DFT results

TaW3S5Se3 (P1, triclinic)
functional: GAM
density of states within about 0.4 eV of the Fermi level: 0.269 states/eV per atom

NbW3S6Se2 (P-6m2, hexagonal), neutral missing Se atom, 36-atom supercell
functional: GFN1-xTB (tight binding)
density of states within about 0.4 eV of the Fermi level: 0.311 states/eV per atom

IrIn2O6 (Pnnm, orthorhombic), neutral missing In atom, 36-atom supercell
functional: SOGGA
density of states within about 0.4 eV of the Fermi level: 0.527 states/eV per atom

Ti3Nb2Al2C3 (R-3m, rhombohedral), neutral Nb-on-Al antisite defect, 40-atom supercell
functional: DFT (r2SCAN)
density of states within about 0.4 eV of the Fermi level: 0.414 states/eV per atom

Ti2Co (I4/mmm, tetragonal)
functional: DFT (r2SCAN)
density of states within about 0.4 eV of the Fermi level: 0.828 states/eV per atom
spin polarisation near the Fermi level: 7.04 %
largest spin moment on one atom: 1.256 μB

La2Ir2Ni (C2/m, monoclinic)
functional: DFT (PBEsol)
density of states within about 0.4 eV of the Fermi level: 0.663 states/eV per atom

Ti2CrRh (P4/mmm, tetragonal)
functional: vdW-DF3-opt1
density of states within about 0.4 eV of the Fermi level: 0.831 states/eV per atom

ZrTi2V2N5 (R-3m, rhombohedral), F atom occupying a N lattice site (next to 6 V), 1 out of 20
functional: DFT (PBEsol)
density of states within about 0.4 eV of the Fermi level: 0.488 states/eV per atom
spin polarisation near the Fermi level: 0.45 %
net spin moment of the cell: 0.648 μB
largest spin moment on one atom: 0.489 μB